Simulation summary

reaction Ru(cymene)(chd)* + O* → Ru(cyclo[C(C(CH3)2)CHCHC(CH3)CHCH])(chd)* + OH* on Ru(10-11), chd: 1,3-cyclohexadiene, cymene: p-cymene by harmonic transition-state theory on r2SCAN+rVV10//rev-vdW-DF2 (remark: the same calculation in rev-vdW-DF2 missed its lab check on barriers; an adsorbate's ring lies on the surface, and has nearly left its metal) => log10 of the reverse rate coefficient in s⁻¹ per surface site at 300 °C, for unit coverages of the reacting species -27.9
the reaction HF* + O* → OH* + F* on Ir(100) by harmonic transition-state theory on RPBE//rev-vdW-DF2 (remark: a lower minimum than the products' lies just after the saddle; no saddle was found on the path) => log10 of the reverse rate coefficient in s⁻¹ per surface site at 300 °C, for unit coverages of the reacting species 13.1
surface reaction hfac(ads) + N<sub>2</sub>H<sub>4</sub>(ads) → Hhfac(ads) + NH<sub>2</sub>NH(ads) on Rh(100), Hhfac: hexafluoroacetylacetone (enol), hfac: hexafluoroacetylacetonate by harmonic transition-state theory on rev-vdW-DF2 (remark: this method missed its lab check on barriers) => log10 of the reverse rate coefficient in s⁻¹ per surface site at 300 °C, for unit coverages of the reacting species 9.4
CH<sub>3</sub>CH<sub>2</sub>OH(ads) → CH<sub>3</sub>CHOH(ads) + H(ads) on Mo(110) at a CO precoverage of 10.7 nm⁻², simulation cell of 1.12 nm² in the surface plane by harmonic transition-state theory on optB88-vdW//rev-vdW-DF2 (remark: the same calculation in rev-vdW-DF2 missed its lab check on clean surfaces' barriers; includes a transfer of charge that depends on the cell, and is probably overstated) => log10 of the reverse rate coefficient in s⁻¹ per surface site at 300 °C, for unit coverages of the reacting species 0.0